Computed values

Calculations on an isolated slab with 6 metal-atom layers built from bulk antipolar Pbca ZrO₂ in the (100) orientation (indexed on a 10.1 × 5.3 × 5.1 Å cell, with 1 × (O replaced by 2 F) on each face per 27 Å² cell) with one-shot HSE06 on r2SCAN+rVV10 orbitals and geometries (remark: not checked against measurements; the k-mesh can miss a band edge) yield a bulk-referenced electron affinity (average of the two surfaces) of 4.18 eV.
With one-shot HSE06 on r2SCAN+rVV10 orbitals and geometries, we obtain for a freestanding (100)-oriented tetragonal HfO₂ (P42/nmc) thin film with a thickness of 8 cation layers (indexed on a 3.6 × 3.6 × 5.2 Å cell, with 1 NH3 taken up on each face per 37 Å² cell) (remark: not checked against measurements; it may have no barrier to the lower form; sensitive to the arrangement of H; only metastable; the k-mesh can miss a band edge) a bulk-referenced electron affinity (average of the two surfaces) of 0.65 eV.
Calculations on a freestanding (001)-oriented monoclinic Hf₀.₅Zr₀.₅O₂ (P21/c) thin film with a thickness of 8 cation layers (Hf and Zr in alternate planes, in-plane lattice relaxed, with areas as cut, bare) with one-shot HSE06 on r2SCAN+rVV10 orbitals and geometries (remark: not checked against measurements; the k-mesh can miss a band edge) yield a χ (from bulk CBM, face with higher E_vac) of 3.17 eV and an electron affinity measured from the bulk E_C to the lower of the two surface vacuum levels of 2.99 eV.
With one-shot HSE06 on r2SCAN+rVV10 orbitals and geometries, we obtain for a free-standing brookite TiO₂(001) slab with 6 cation layers (indexed on a 9.2 × 5.4 × 5.1 Å cell, with 1 NH3 taken up on each face per 50 Å² cell) (remark: not checked against measurements; sensitive to the arrangement of H; one-shot gaps come out too wide in this compound; the k-mesh can miss a band edge) a bulk-referenced electron affinity (average of the two surfaces) of 2.84 eV.